Computed values

optB88-vdW//rev-vdW-DF2 run on the reaction SiCl3OC(CH3)(CHC(CH3)(O))* → SiCl2OC(CH3)(CHC(CH3)(O))* + Cl* on Si-terminated CoSi2(111) (remark: the same calculation in rev-vdW-DF2 missed its lab check) finished: transition-state energy referenced to the vapor-phase reactant = -0.22 eV
rev-vdW-DF2 run on reaction Rh(acac)(cod)* → Rh(acac)* + cod* on Rh(111) precovered with 10.2 Si per nm², 1.57 nm² cell, acac: acetylacetonate, cod: 1,5-cyclooctadiene (remark: this method missed its lab check on clean surfaces' barriers; the barrier may be far too high, as the path may not begin at the reactant's lowest pose; the surface itself rearranges; only an estimate, as no saddle converged) finished: transition-state energy referenced to the vapor-phase reactant = -1.93 eV
RPBE//rev-vdW-DF2 run on reaction AlH3(N(CH3)3)* → AlH3* + N(CH3)3* on Al-terminated θ-CuAl2(001) precovered with 21.9 Cu per nm², surface cell area 1.46 nm² (remark: the layer has a lower arrangement that the search missed; the barrier may be far too high, as the path may not begin at the reactant's lowest pose; the surface itself rearranges; counts from the reactant's rearranged layer; the top may be too high, as its layer is in a higher form than the reactant's; the layer is metastable) finished: transition-state energy referenced to the vapor-phase reactant = 0.12 eV, transition-state destabilisation relative to the clean surface, both energies referenced to the gas (positive = less stable) = 0.43 eV
r2SCAN+rVV10//rev-vdW-DF2 run on the reaction BH3* → BH2* + H* on Mo(110) precovered with 8.0 O per nm², 1.12 nm² cell (remark: the same calculation in rev-vdW-DF2 missed its lab check on clean surfaces' barriers; any barrier to entering the layer is left out) finished: transition-state energy referenced to the vapor-phase reactant = -1.99 eV
optB88-vdW//rev-vdW-DF2 run on surface reaction C2H2(ads) → CHC(ads) + H(ads) on Al/Ni-terminated NiAl(110) initially covered with 3.2 I adatoms per nm², surface cell area 0.94 nm² (remark: the same calculation in rev-vdW-DF2 missed its lab check on clean surfaces' barriers; the barrier may be too high, as the path starts above the reactants' lowest state; any barrier to entering the layer is left out) finished: transition-state energy referenced to the vapor-phase reactant = -0.63 eV
optB88-vdW//rev-vdW-DF2 run on bond scission in SiCl2* yielding SiCl* + Cl* on TiSi2(111) (Strukturbericht C54, Si-terminated, 17.6 preadsorbed Si* per nm²), surface cell area 1.36 nm² (remark: the same calculation in rev-vdW-DF2 missed its lab check on clean surfaces' barriers; the layer has a lower arrangement that the search missed; the surface itself rearranges; the layer rearranges into a lower form than its reference; the search may have missed a lower arrangement of the layer) finished: transition-state energy referenced to the vapor-phase reactant = -2.18 eV, transition-state destabilisation relative to the clean surface, both energies referenced to the gas (positive = less stable) = -0.82 eV
RPBE//rev-vdW-DF2 run on reaction Si(CH3)3(OC(CF3)(CHC(CF3)(O)))* → hfac* + Si(CH3)3* on Ru(0001), hfac: hexafluoroacetylacetonate finished: transition-state energy referenced to the vapor-phase reactant = 1.58 eV
RPBE//rev-vdW-DF2 run on the reaction SiCl3N(CH3)2* → SiCl2N(CH3)2* + Cl* on Si-terminated TiSi(210) (axes b < c < a) finished: transition-state energy referenced to the vapor-phase reactant = 0.92 eV
optB88-vdW//rev-vdW-DF2 run on elementary step SiHI3* → SiHI2* + I* at the Co/Si-terminated (100) surface of CoSi (remark: the same calculation in rev-vdW-DF2 missed its lab check; the barrier may be too low, as DFT didn't follow the whole path; it probably has a faster way to split) finished: transition-state energy referenced to the vapor-phase reactant = -2.60 eV
RPBE//rev-vdW-DF2 run on reaction Hacac* → acac* + H* on Al/Ir-terminated IrAl(110), Hacac: acetylacetone (enol), acac: acetylacetonate finished: transition-state energy referenced to the vapor-phase reactant = 0.57 eV
RPBE//rev-vdW-DF2 run on dissociation of adsorbed SiFI3 into SiI3* and F* on Si-terminated NbSi2(10-12) (remark: the path may rise further; only an estimate, as no saddle converged) finished: transition-state energy referenced to the vapor-phase reactant = 0.76 eV
RPBE//rev-vdW-DF2 run on elementary step SiHBr3* → SiHBr2* + Br* on Si-terminated MoSi2(10-11) (hexagonal phase) (remark: the saddle is mainly another motion than the bond's breaking; further bonds break past the saddle) finished: transition-state energy referenced to the vapor-phase reactant = 0.86 eV